First-principles data

rutile iridium dioxide, uniaxial [100] strain of +1%
functional: HISS
computed energy gap: 0.00 eV
experiment: unstrained IrO2 (rutile, P42/mnm): band gap 0 eV (metallic, no gap)

GePtS2Se2 (space group No. 44)
functional: DFT-PBEsol
hole effective mass mh* harmonically averaged over directions: 0.511 m₀
Voigt–Reuss–Hill shear modulus: 33.02 GPa
Hill Young's modulus EH: 81.23 GPa
Poisson's ratio (Voigt–Reuss–Hill average): 0.230
vL (polycrystal): 3.824 km s⁻¹

Na4Br3I (space group No. 121)
functional: PET-OMat-S (machine-learned potential)
ΔEf: -1.55 eV per atom

ZrHf2SSe5 (space group No. 156), at a pressure of 1.5 GPa
functional: rVV10
computed Eg (direct): 0.811 eV